r²SCAN predicts that Y$_5$TaRu$_6$ (space group Immm, #71) has an electronic density of states at the Fermi level N(E$_F$) of 0.50 per eV per atom. r²SCAN gives Li$_2$ZrSnSe$_4$ (space group P2/m, #10) an electronic density of states at the Fermi level N(E$_F$) of 0.11 per eV per atom. r²SCAN gives CaLa$_2$Rh$_2$ (space group P4/mbm, #127) an electronic density of states at the Fermi level N(E$_F$) of 0.47 per eV per atom. r²SCAN predicts that YScMg$_2$Ag$_4$ (space group R-3m, #166) has an electronic density of states at the Fermi level N(E$_F$) of 0.63 per eV per atom. r²SCAN gives Ba2MgSn7 (space group P-4m2) an electronic density of states at the Fermi level N(E$_F$) of 0.38 per eV per atom. r2SCAN+rVV10 predicts that AuNb$_2$Se$_6$ (space group C2/m, #12) has an electronic density of states at the Fermi level N(E$_F$) of 0.34 per eV per atom. r²SCAN predicts that ZrTi$_2$ZnC (space group P4/mmm, #123) has an electronic density of states at the Fermi level N(E$_F$) of 0.43 per eV per atom. r²SCAN predicts that Hf$_2$FeB$_2$ (space group P4/mbm, #127) has an electronic density of states at the Fermi level N(E$_F$) of 0.32 per eV per atom. r²SCAN predicts that ZrPd$_2$Cd (space group Fm-3m, #225) has an electronic density of states at the Fermi level N(E$_F$) of 0.61 per eV per atom. r²SCAN gives WPt$_6$Ag (space group P4/mmm, #123) an electronic density of states at the Fermi level N(E$_F$) of 0.62 per eV per atom. r²SCAN predicts that Ti$_8$C$_5$O$_3$ (space group R-3m, #166) has an electronic density of states at the Fermi level N(E$_F$) of 0.34 per eV per atom. r²SCAN predicts that La$_3$Ni$_2$Zn$_9$ (space group Immm, #71) has an electronic density of states at the Fermi level N(E$_F$) of 0.54 per eV per atom. r²SCAN gives HfNb$_2$Al$_2$ (space group P4/mbm, #127) an electronic density of states at the Fermi level N(E$_F$) of 0.56 per eV per atom. r²SCAN gives Ti3Mn3SiAs2 (space group P-62m) an electronic density of states at the Fermi level N(E$_F$) of 0.46 per eV per atom. r²SCAN predicts that Gd$_3$Ag$_2$Al$_7$ (space group R-3m, #166) has an electronic density of states at the Fermi level N(E$_F$) of 0.34 per eV per atom. r²SCAN predicts that Nb$_5$Sn$_2$Ge (space group I4/mcm, #140) has an electronic density of states at the Fermi level N(E$_F$) of 0.55 per eV per atom. r²SCAN predicts that Zr$_6$Pd$_5$Zn (space group P-1, #2) has an electronic density of states at the Fermi level N(E$_F$) of 0.76 per eV per atom. r²SCAN gives Fe$_3$Co$_5$ (space group Cmmm, #65) an electronic density of states at the Fermi level N(E$_F$) of 0.68 per eV per atom. r²SCAN gives VCrRuGa (space group F-43m, #216) an electronic density of states at the Fermi level N(E$_F$) of 0.56 per eV per atom. r²SCAN predicts that Sc$_3$Ir$_2$Pd (space group P4/mmm, #123) has an electronic density of states at the Fermi level N(E$_F$) of 0.35 per eV per atom. r²SCAN predicts that Cr$_2$Pd$_9$Cu (space group P4/mmm, #123) has an electronic density of states at the Fermi level N(E$_F$) of 1.36 per eV per atom. r²SCAN gives MgZrRh$_4$Zn$_2$ (space group P4/mmm, #123) an electronic density of states at the Fermi level N(E$_F$) of 0.35 per eV per atom. r²SCAN predicts that ScHfAu (space group C2/m, #12) has an electronic density of states at the Fermi level N(E$_F$) of 0.74 per eV per atom. r²SCAN gives Ti6Ni5Cu (space group P-1) an electronic density of states at the Fermi level N(E$_F$) of 0.78 per eV per atom. r²SCAN gives Zn$_3$Ga (space group I4/mmm, #139) an electronic density of states at the Fermi level N(E$_F$) of 0.28 per eV per atom. r²SCAN gives La$_3$ZnGe$_2$ (space group Pnma, #62) an electronic density of states at the Fermi level N(E$_F$) of 0.48 per eV per atom. r²SCAN predicts that LaNiCN (space group P4/nmm, #129) has an electronic density of states at the Fermi level N(E$_F$) of 0.33 per eV per atom. r²SCAN gives CrGeAsO (space group Pmc2$_1$, #26) an electronic density of states at the Fermi level N(E$_F$) of 0.34 per eV per atom. r²SCAN predicts that Y$_2$ScIn (space group P4/mmm, #123) has an electronic density of states at the Fermi level N(E$_F$) of 0.78 per eV per atom. r²SCAN predicts that La$_2$NiCu$_3$ (space group Pmm2, #25) has an electronic density of states at the Fermi level N(E$_F$) of 0.75 per eV per atom. r2SCAN+rVV10 predicts that yttrium gold telluride (Y4AuTe3) (space group No. 65) has an electronic density of states at the Fermi level N(E$_F$) of 0.62 per eV per atom. r²SCAN gives ScHfCoSi2 (space group C2/m) an electronic density of states at the Fermi level N(E$_F$) of 0.41 per eV per atom.